With r²SCAN+rVV10, we obtain for the reaction Si-H + HCl → Si-Cl + H2 of one molecule with one Si-H bond in silicon-rich hydrogenated amorphous silicon nitride (SiN:H) with 13% H (modelled as Si52N56H16) (at the bond with the lowest transition state found) (remark: barely checked against measurements; the glass is a bond-switching model; probably about 0.2 eV too low, to judge by coupled cluster on molecules; the molecule may have easier ways to react) an activation barrier ΔE‡ referenced to the molecule's most stable precursor state at the bond of 0.55 eV.
Calculations on the gas-phase conversion of Zr(OH)3Cl to Zr(OH)4 via protonolysis by H2O with release of HCl with ωB97X-D3(BJ) yield an activation entropy ΔS‡ at 298 K and 1 bar for the singlet pathway from isolated reactants of -141.5 J/(mol K) and a ZPE contribution to ΔH‡ relative to the separated reactants on the singlet surface of -5.7 kJ mol⁻¹.
Calculations on one impact of a neutral 5 eV O atom on clean TiN(100) surface (incident along the normal, aimed at a point 0.1 Å from the highest Ti atom, on a line that passes 0.10 Å from Ti 0.2 Å below the top and 0.10 Å from N 2.2 Å below the top, slab at 0 K, at the moment of the greatest force on the projectile) with r²SCAN+rVV10 on r²SCAN geometries (remark: not checked against measurements; one trajectory, not a mean) yield a PE vs. resting slab + distant projectile of 4.30 eV.
With RPBE on r²SCAN geometries, we obtain for a vanadium atom occupying an Ir lattice site in iridium oxide [P42/mnm] (remark: not checked against measurements) a heat of solution of vanadium (references: bulk V and bulk Ir) of -4.61 eV.
Calculations on N2 on unpassivated hexagonal La2O3(0001) (molecularly adsorbed at 0.83 per nm²) with r²SCAN+rVV10 yield a shortest bond from adsorbate N to surface La of 2.94 Å and a largest adsorption-induced change in N-N bond length of 0.000 Å.
With r2SCAN meta-GGA, we obtain for an In atom (bonded to 5 O; to 6 O without the defect; 2.42 Å from the defect) at an O vacancy (charge +2; the missing O was bonded to 2 In and 1 Zn; nearest metals Zn at 2.2 Å, In at 2.3 Å, In at 2.4 Å, Zn at 2.7 Å and In at 3.0 Å) in amorphous oxide with a metal composition of In:Ga:Zn = 3:1:2 (remark: such values missed their lab check, which had only other elements; a learned potential made the glass; includes a lasting rearrangement of the glass) a C_Q(¹¹⁵In) of 242 MHz and a quadrupolar asymmetry parameter ηQ of 0.47.
Calculations on the band of the O-H stretch of OH bonded to Si (one mode per cell) at the reacting site after the step O-H* + HfCl4 → O-HfCl3* + HCl on (10-10) surface of α-quartz SiO2 bearing 7.6 vicinal silanols per nm² (1.3 nm² supercell) with DFT (PBEsol) (remark: the product may have lower forms) yield an average interatomic distance in the bonds that stretch of 0.974 Å.
Calculations on a defect pair of a Lu atom occupying a Hf lattice site and a Sn atom occupying a Hf lattice site in baddeleyite-type hafnium oxide (charge 0, spin 1/2, about C1 symmetry, nucleus: O with 1 Sn at 2.01 Å, 1 Hf at 2.10 Å, 1 O at 2.24 Å and 1 Lu at 2.39 Å, 2.24 Å from the atom with the most spin) with r²SCAN on HSE06 geometries yield an electric quadrupole interaction constant eQV_zz/h of O-17 of 6.40 MHz and a Voronoi atomic spin population ρ of 0.361 electrons.
Calculations on an In atom (with a share of the trapped electrons; neighbours O at 2.14, 2.23, 2.35 and 2.62 Å; nearest metal Zn at 2.90 Å; 4.02 Å from the defect) at interstitial H (charge -1; as a hydroxyl; nearest metals Zn at 2.4 Å, Ga at 2.5 Å, In at 2.6 Å, Zn at 2.7 Å and Zn at 2.7 Å) in amorphous oxide with a metal composition of In:Ga:Zn = 1:4:1 with HSE06 on r²SCAN geometries (remark: such values missed their lab check, which had only other elements; a learned potential made the glass; it may ionize in a larger cell; metals trap two of the electrons, and in HSE06 such forms are almost never as stable as charge +1) yield a C_Q(¹¹⁵In) of -328 MHz and a quadrupolar asymmetry parameter ηQ of 0.63.
Calculations on Ta in place of one Si atom 2.8 Å below the Si/Ti-terminated C54-TiSi2(131) surface (axes a < b < c) with r²SCAN+rVV10 on rescaled rev-vdW-DF2 geometries (remark: the same calculation in rev-vdW-DF2 missed its lab check on pure metals) yield a substitutional formation energy E_form (Ta supplied by solid tantalum, Si removed to solid silicon) of 1.19 eV and an impurity segregation energy, E(this site) − E(same site type 4.6 Å deep) of -0.38 eV.
Calculations on a surface Co atom (bonded to 9 Co, and to Cl of the adsorbate; 0.1 Å above the adsorbate-free surface's top heavy atom; one of 4 alike) beside intact adsorbed ZrCl4 on bare Co(0001) surface (adsorption density 1.19 nm⁻²) with RPBE ΔSCF on r²SCAN+rVV10 geometries (remark: its lab check passed, but had no case like this; its calibration, in a metal, may not carry over; about the mean of a spin-split line) yield a Co 2p3/2 binding energy (referenced to the Fermi level, calibrated to one measured line) of 778.08 eV.
Calculations on cleavage of the Si–C bond in Si(OH)3-CH3, a molecular model of low-k organosilicate glass, by the HF2⁻ ion in water (no additional explicit waters, 1 M etchant, associative pathway) with LC-ωPBE-D3(BJ)/SMD//B3LYP-D4 (remark: this method missed its lab check; B3LYP-D4 and ωB97M-V disagree, so the saddle may be misplaced; with so few waters the barrier may be far off) yield an overall free-energy barrier ΔG‡ (25 °C, largest climb from the reactants or any earlier minimum) of 149.5 kJ mol⁻¹ and a log10 of the Eyring rate constant per bond (s⁻¹) at 25 °C and 1 M etchant of -13.4.
With ωB97M-V/SMD//B3LYP-D4, we obtain for the aqueous cleavage of the Si-O bond of Si-OH at a corner of the cage Si4O6, whose other corners bear H (a cluster model of SiO2) by HF2⁻ (associative pathway, 3 additional explicit waters, etchant concentration 1 mol/L) (remark: this method missed its lab check) a relative Gibbs energy of TS1 (Si-F formation, 25 °C, separated reactants taken as zero) of 29.0 kJ mol⁻¹, a ΔG(isolated reactants → TS2) at 25 °C (Si-F formation and 3 H transfers in TS2) of 25.8 kJ mol⁻¹, a Gibbs free energy of the second intermediate (adduct) relative to the separated reactants at 25 °C of -29.0 kJ mol⁻¹ and a G(TS3, Si-O breaking) − ΣG(isolated reactants) at 25 °C of 0.1 kJ mol⁻¹.
Calculations on a recoiling P atom in GaP [F-43m] (bonded to 4 Ga, 144-atom cell at 0 K, kicked along [0.32 -0.48 1], 26° from pointing at a bonded neighbour, on a line that passes 1.0 Å from the Ga atom 2.1 Å ahead, one trajectory after a recoil of 39.1 eV) with r²SCAN molecular dynamics (remark: may be off, as a trajectory didn't conserve energy well) yield a ΔE_pot at 3.63 fs (relative to the pristine crystal) of 2.83 eV, a ΔE_pot at 5.15 fs (relative to the pristine crystal) of 6.40 eV, a ΔE_pot at 7.63 fs (relative to the pristine crystal) of 14.50 eV, a ΔE_pot at 11.66 fs (relative to the pristine crystal) of 13.49 eV, a ΔE_pot at 17.68 fs (relative to the pristine crystal) of 7.46 eV and a ΔE_pot at 25.81 fs (relative to the pristine crystal) of 12.17 eV.
With HSE06 hybrid DFT, we obtain for w-ZnO with 4.17% Ce and 4.17% compensating vacancies on the cation sublattice (fully relaxed, single Zn44Ce2O48 SQS) (remark: the same calculation in r2SCAN+rVV10 missed its lab check) an in-plane optical dielectric constant (perpendicular to c) of 3.76 and an ε∞,∥ of 3.86.
Calculations on an In atom (bonded to 6 O; 3.48 Å from the defect) at an O vacancy (charge +2; the missing O was bonded to 2 In and 1 Ga; nearest metals In at 2.0 Å, In at 2.3 Å, Ga at 2.5 Å, In at 3.1 Å and In at 3.4 Å) in amorphous oxide with a metal composition of In:Ga:Zn = 2:1:1 with HSE06 on r²SCAN geometries (remark: such values missed their lab check, which had only other elements; a learned potential made the glass; includes a lasting rearrangement of the glass) yield a C_Q(¹¹⁵In) of 100 MHz.
Calculations on a surface Al atom (bonded to 3 N; 2.0 Å below the adsorbate-free surface's top heavy atom) beside intact adsorbed HNMe2 on AlN(0001) with 0.75 F per top-layer Al atom (adsorption density 1.00 nm⁻²) with r²SCAN ΔSCF on r²SCAN+rVV10 geometries (remark: its lab check passed, but had no case like this; the slab has an unscreened polarization field; the slab's own field lowers the top's lines by roughly 0.55 eV against the substrate's; a bond of the surface opens) yield an Al 2p3/2 binding energy shift relative to the substrate peak of 0.64 eV and an initial-state part of BE(Al 2p3/2) − BE(substrate Al 2p3/2) of 0.49 eV.
With r²SCAN+rVV10, we obtain for CO2 on the clean rutile SnO2(110) surface (molecularly adsorbed at 0.78 per nm²) (remark: depends on the slab's thickness) an adsorbate binding energy Eb (more negative = stronger binding) of -0.80 eV.
With PBEsol ΔSCF on HSE06 geometries, we obtain for an O atom (bonded to 3 Si at 1.76 to 1.83 Å; 4.3 Å from the defect's centre; 1.6 Å into the amorphous SiO2 from the interface) at an O vacancy (charge +2; 0.2 Å into the amorphous SiO2 from the interface) in a stack of layer of SiO2 on top of Si3N4 (remark: atoms' shifts narrowly missed their lab check; one small model of the interface; the defect has rebonded away from its first site) an EB − ⟨EB⟩ for O 1s (average taken inside the amorphous SiO2 without the defect) of 2.24 eV, an O 1s core-level shift in the initial-state approximation, relative to the average for atoms inside the amorphous SiO2 in the absence of the defect of 3.05 eV and an O 1s binding energy shift arising from final-state effects, relative to the average line inside the amorphous SiO2 in the absence of the defect of -0.81 eV.
With r2SCAN meta-GGA, we obtain for an In atom (bonded to 6 O; 3.07 Å from the defect) at an O vacancy with one H 4.4 Å away (charge -1; as H on metal; the missing O was bonded to 2 In and 2 Zn; the metals nearest to the vacant site are In at 1.8 Å, In at 2.0 Å, Zn at 2.2 Å, Zn at 3.2 Å and In at 3.5 Å) in amorphous In-Zn oxide (In:Zn = 2:1) (remark: such values missed their lab check, which had only other elements; a learned potential made the glass; the structure isn't a minimum in HSE06; it may ionize in a larger cell; metals trap two of the electrons, and in HSE06 such forms are almost never as stable as charge +1) a C_Q(¹¹⁵In) of 112 MHz and a quadrupolar asymmetry parameter ηQ of 0.20.
Calculations on the etch reaction ScF3(s) + H2O(g) → ScF2(OH)(g) + HF(g) of solid ScF3 [Pm-3m] with rev-vdW-DF2//r²SCAN+rVV10 (remark: only r2SCAN+rVV10 has a lab check's verdict) yield an overall reaction energy, normalized per atom removed of 3.85 eV.
Calculations on an O atom (bonded to 3 Zn; 2.73 Å from the defect) at an O vacancy with one H 2.6 Å away (charge -1; as H on metal; the missing O was bonded to 1 Ga and 2 Zn; the metals nearest to the vacant site are Zn at 1.4 Å, Zn at 1.5 Å, Zn at 1.8 Å, Ga at 2.5 Å and Zn at 2.9 Å) in amorphous Ga-Zn mixed oxide with a molar Ga-to-Zn ratio of 1:5 with LAK on r²SCAN geometries (remark: such values missed their lab check; a learned potential made the glass; it may ionize in a larger cell; metals trap two of the electrons, and in HSE06 such forms are almost never as stable as charge +1) yield a ¹⁷O QCC (C_Q) of 5.19 MHz.
Calculations on a surface Cu atom (bonded to 9 Cu, and to O of the adsorbate; 0.1 Å above the adsorbate-free surface's top heavy atom) beside intact adsorbed Co(CO)3(NO) on bare Cu(111) surface (adsorption density 1.14 nm⁻²) with r²SCAN ΔSCF on r²SCAN+rVV10 geometries (remark: its lab check passed, but had no case like this) yield a Cu 2p3/2 binding energy (referenced to the Fermi level, calibrated to one measured line) of 932.52 eV, a Cu 2p3/2 binding energy shift relative to the substrate peak of -0.28 eV, an initial-state part of BE(Cu 2p3/2) − BE(substrate Cu 2p3/2) of -0.22 eV and a ΔBE_final(Cu 2p3/2) vs. substrate peak of -0.06 eV.
With RPBE//rev-vdW-DF2, we obtain for SiCH3 adsorbed on Al/Cu-terminated η2-CuAl(001) (axes b < c < a) (remark: the same calculation in rev-vdW-DF2 missed its lab check) a reaction energy to form it from the gases CH4, SiH4 and H2 of 0.10 eV.